Simulation summary

formula & symmetry & method & calculated band gap [eV] \\
\hline
CoAg2Cu2 & Fmmm & TM & 0.0 \\